Simulation summary

Crystal; Case; Theory; q_Bader(Pb, reacting atom) at the TS [e]; q_Bader(F, reacting atom) at the TS [e]; q_Bader(Si, reacting atom) at the TS [e]; q_Bader(C, reacting atom) at the TS [e]
PbF2 (β polymorph), (111) surface; ligand transfer F* + Si(CH3)4 → CH3* + SiF(CH3)3, which hands CH3 to a top Pb atom (originally bonded to 7 F), surface area of 1.35 nm² per cell; r2SCAN+rVV10; 1.53; -0.91; 2.96; -0.52